DFT results

Crystal  Space group  Case  Method  Remark  Result
HfZrTi₂Se₈  P2/m, monoclinic  -  PBE+D3(BJ)  -  theoretical band gap 0.00 eV
Tl₃Br₂I (11-20) surface  P-6m2, hexagonal  9.1 Å film  PBEsol  -  mean distance to the nearest neighbour 3.118 Å; distance between the film's outermost nuclei 6.850 Å; shortest distance between two atoms 3.039 Å
WMoSi₄  P4/mmm, tetragonal  -  WC  -  density of states within about 0.4 eV of the Fermi level 0.129 states/eV per atom
Zn6SeS2Te3  P31m  Li substituting for Zn (next to 2 S, 1 Se and 1 Te), 1 in 18  PBEsol  -  theoretical widest gap near the Fermi level 0.606 eV; theoretical gap between filled and empty levels 0.000 eV
ZrTi₂N₃  C2/m, monoclinic  molybdenum incorporated on the zirconium sublattice, 1 in 5  PBE  -  substitution energy 2.65 eV
A15 Nb3Ge  Pm-3n  Al substituting for Ge, 1 in 8  PBE  -  substitution energy 0.39 eV
TiSSe  P3m1  sheet, 2 layers  PBE+D3(BJ)  -  cleavage energy 0.56 J/m2
Sb₄SSeTe₄  Pm, monoclinic  two-dimensional (2D) nanosheet, 2 layers  HSE06@PBE  doubtful  ionization energy 5.57 eV
K₂AgTaS₄ (010) surface  Fddd, orthorhombic  6.8 Å film  LAK  -  theoretical band gap 2.82 eV
AgNiIn  I4mm, tetragonal  -  PET-OMat-S (machine-learned potential)  -  volume 16.6 Å³/atom
W₃MoO₁₂  P4mm, tetragonal  -  PBEsol  -  lattice constant a 5.299 Å; lattice constant c 7.931 Å
Ti₂TaCo₉  P4/mmm, tetragonal  -  WC  -  density of states within about 0.4 eV of the Fermi level 1.229 states/eV per atom
A15 Mo₃Ga  Pm-3n, cubic  germanium incorporated on the gallium sublattice, 1 in 8  PBE  -  density of states within about 0.4 eV of the Fermi level 0.457 states/eV per atom
SnHf3O8  Immm  (001) surface, 6.8 Å film  PBEsol  -  ionization energy 7.62 eV
Pd4S  P-421c  (100) surface, 10.1 Å film  r2SCAN  doubtful: it includes the strain energy of another functional's geometry  surface energy 1.47 J/m2
Ag₂NbAsO₆  R32, rhombohedral  -  PBEsol  -  volume 13.8 Å³/atom